Calculated properties

* ZnAl2Se4 [I-4, #82]: PBE formation energy per atom -0.83 eV per atom
* Na4TiSnO6 [C2]: r2SCAN+D3(BJ) (remark: doubtful: it includes the strain energy of another functional's geometry) formation energy per atom -2.33 eV per atom
* Sr2GaTaO6 [I4/m]: r2SCAN formation energy per atom -3.05 eV per atom
* TiSnO4 [I-4m2]: LDA formation energy per atom -2.67 eV per atom
* Li2MgTl [Fm-3m, #225]: PBEsol formation energy per atom -0.23 eV per atom
* Mg2Zn3O5 [R3m]: r2SCAN (remark: doubtful: it includes the strain energy of another functional's geometry) formation energy per atom -2.14 eV per atom
* AlIn5Se6, 2D slab: PET-OMat-S+D3(BJ) (machine-learned potential) formation energy per atom -0.46 eV per atom
* Ti2NbMoSi8 [C222, #21]: PBE formation energy per atom -0.53 eV per atom
* In3GaP3As [Cm, #8]: PBE formation energy per atom -0.26 eV per atom
* LuAl3 [P63/mmc, #194]: PBEsol formation energy per atom -0.40 eV per atom
* Cd4Hg4TeS3Se4 [R3m, #160]: PET-OMAD-S (machine-learned potential) formation energy per atom -0.36 eV per atom
* α-GeSe [Pnma]: rev-vdW-DF2 formation energy per atom -0.25 eV per atom [experiment: formation enthalpy -50.3 kJ/mol (298.15 K)]
* AlBN2 [R3m, #160]: rev-vdW-DF2 (remark: doubtful: it includes the strain energy of another functional's geometry) formation energy per atom -1.13 eV per atom
* Zn3Ag5 [Amm2]: vdW-DF-C09 formation energy per atom -0.07 eV per atom
* InGaSe3 [R3m, #160], 2D slab, 1-layer: LDA (remark: doubtful: it includes the strain energy of another functional's geometry) formation energy per atom -0.48 eV per atom
* InGaO3 [R3, #146]: MACE-MPA-0+D3(BJ) (machine-learned potential) formation energy per atom -1.84 eV per atom
* HfZrO4 [Pmmn, #59]: BLYP (remark: doubtful: it includes the strain energy of another functional's geometry) formation energy per atom -3.55 eV per atom
* InP3O9 [Cc, #9]: MACE-MPA-0 (machine-learned potential) formation energy per atom -2.25 eV per atom
* W3MoSi8 [Cmmm]: PET-MAD-S 1.6 (machine-learned potential) formation energy per atom -0.35 eV per atom
* Ir2PdNiGe4 [Pm]: r2SCAN (remark: doubtful: it includes the strain energy of another functional's geometry) formation energy per atom -0.36 eV per atom
* HfSnSe4 [P2/m, #10]: r2SCAN (remark: doubtful: it includes the strain energy of another functional's geometry) formation energy per atom -0.92 eV per atom
* Ga2AlP2As [Imm2, #44]: PET-OMat-S (machine-learned potential) formation energy per atom -0.44 eV per atom
* Ni6Al7In2 [R3, #146]: PBEsol (remark: doubtful: it includes the strain energy of another functional's geometry) formation energy per atom -0.51 eV per atom
* pyrite CuS2: PET-OMat-S (machine-learned potential) formation energy per atom -0.10 eV per atom